First-principles data

Q: What does HSE06 on r²SCAN+rVV10 geometries give for a free-standing (001) film of 6 cation layers cut from polar orthorhombic (Pca21) Hf0.5Zr0.5O2 (polar axis c, Hf and Zr in alternate planes, with 4 H2O taken up on each face per 26 Å² cell, faces named by its polarization as cut) (remark: the same calculation in r2SCAN+rVV10 missed its lab check; the film left that phase as it relaxed, and what it became depends on the search; rough, as the bare film leaves this phase)?
A: The energy change from the bare film (per H2O taken up, negative if favorable) is -0.920 eV.